HSE06 hybrid DFT run on ZrSiO4 [I41/amd], Ag substituting for Zr, 1 in 6 (remark: doubtful: it includes the strain energy of another functional's geometry) finished: substitution energy = 16.49 eV